## trigonal La<sub>2</sub>Pd<sub>5</sub>Au<sub>5</sub> (space group P-3m1), La-site Zr, 1 in 6
r2SCAN results
remark: doubtful: it includes the strain energy of another functional's geometry
substitution energy: 2.0 eV

## TiMoN2 (space group P3m1), V substituting for Mo (site 2 of 2), 1 in 8
LDA results
remark: doubtful: it includes the strain energy of another functional's geometry
substitution energy: -1.2 eV